Computed values

## willemite-type zinc orthogermanate, T = 600 K
r2SCAN results
lattice thermal conductivity κL in the a direction: 2.0 W m⁻¹ K⁻¹
κL along b: 2.0 W m⁻¹ K⁻¹
c-axis lattice thermal conductivity: 3.5 W m⁻¹ K⁻¹

## ZnAlSbTe [R3m]
r2SCAN+rVV10 results
zinc phonon band centre: 136 cm⁻¹
aluminum phonon band centre: 283 cm⁻¹
antimony phonon band centre: 124 cm⁻¹
tellurium phonon band centre: 113 cm⁻¹

## RbYS2 [R-3m]
r2SCAN and r2SCAN+rVV10 results
static dielectric constant: 10.6

## Se2S [C2]
r2SCAN + SOC results
intrinsic σ/τ along the most conductive axis at 900 K: 0.0034 ×10¹⁸ per Ω m s
undoped σ/τ along the second-best conducting axis at 900 K: 0.0017 ×10¹⁸ per Ω m s
relaxation-time-normalized conductivity at 900 K (undoped, third-highest principal value): 0.0013 ×10¹⁸ per Ω m s